Q: What does r2SCAN give for monoclinic Sc8MgIr2 (space group #12)?
A: The stiffness matrix element C46 is -7.3 GPa.

Q: What does r²SCAN+rVV10 give for monoclinic C16H14CdN4O2Se2 (space group #14)?
A: The stiffness matrix element C44 is 3.6 GPa, the stiffness matrix element C55 is 13.8 GPa, the stiffness matrix element C66 is 6.7 GPa, the stiffness matrix element C15 is 13.2 GPa, the stiffness matrix element C25 is -1.2 GPa and the stiffness matrix element C35 is 5.0 GPa.

Task: estimate the r2SCAN result for triclinic Sr2Zn(SeO3)3 (space group #2).
Answer: stiffness matrix element C11 66.4 GPa, stiffness matrix element C12 32.7 GPa, stiffness matrix element C13 39.0 GPa, stiffness matrix element C22 70.1 GPa, stiffness matrix element C23 36.0 GPa and stiffness matrix element C33 78.8 GPa

Q: What does r2SCAN give for tetragonal Cu4AuZn4 (space group #139)?
A: The stiffness matrix element C11 is 203 GPa, the stiffness matrix element C12 is 76.2 GPa, the stiffness matrix element C13 is 127 GPa, the stiffness matrix element C33 is 156 GPa, the stiffness matrix element C44 is 70.0 GPa and the stiffness matrix element C66 is 19.6 GPa.

Task: estimate the r2SCAN result for triclinic PdSi3As2 (space group #1).
Answer: stiffness matrix element C45 -7.4 GPa, stiffness matrix element C46 -17.6 GPa and stiffness matrix element C56 4.1 GPa

Q: What does r2SCAN give for orthorhombic LaPt2Al5 (space group #71)?
A: The stiffness matrix element C11 is 189 GPa, the stiffness matrix element C12 is 78.2 GPa, the stiffness matrix element C13 is 50.6 GPa, the stiffness matrix element C22 is 190 GPa, the stiffness matrix element C23 is 79.8 GPa and the stiffness matrix element C33 is 179 GPa.

Task: estimate the r2SCAN result for orthorhombic PrCoGa (space group #62).
Answer: stiffness matrix element C11 134 GPa, stiffness matrix element C12 31.4 GPa, stiffness matrix element C13 47.3 GPa, stiffness matrix element C22 140 GPa, stiffness matrix element C23 44.9 GPa and stiffness matrix element C33 105 GPa

Q: What does r²SCAN+rVV10 give for orthorhombic SrTeS3 (space group #19)?
A: The stiffness matrix element C44 is 27.3 GPa, the stiffness matrix element C55 is 23.0 GPa and the stiffness matrix element C66 is 26.8 GPa.

Q: What does r2SCAN give for monoclinic Pt3Ge4 (space group #12)?
A: The stiffness matrix element C44 is 69.4 GPa, the stiffness matrix element C55 is 57.3 GPa, the stiffness matrix element C66 is 37.5 GPa, the stiffness matrix element C15 is -1.2 GPa, the stiffness matrix element C25 is -17.1 GPa and the stiffness matrix element C35 is 7.5 GPa.

Task: estimate the r2SCAN result for MnNi2Cu (space group P4/mmm).
Answer: stiffness matrix element C11 243 GPa, stiffness matrix element C12 128 GPa, stiffness matrix element C13 151 GPa, stiffness matrix element C33 220 GPa, stiffness matrix element C44 124 GPa and stiffness matrix element C66 108 GPa

Q: What does r²SCAN+U give for monoclinic Ni(VO)2(PO4)2 (space group #14)?
A: The stiffness matrix element C11 is 221 GPa, the stiffness matrix element C12 is 78.8 GPa, the stiffness matrix element C13 is 86.3 GPa, the stiffness matrix element C22 is 160 GPa, the stiffness matrix element C23 is 52.8 GPa and the stiffness matrix element C33 is 155 GPa.

Task: estimate the r2SCAN result for monoclinic Mg2Rh4Ga3 (space group #12).
Answer: stiffness matrix element C44 69.2 GPa, stiffness matrix element C55 59.8 GPa, stiffness matrix element C66 74.1 GPa, stiffness matrix element C15 10.8 GPa, stiffness matrix element C25 18.1 GPa and stiffness matrix element C35 25.3 GPa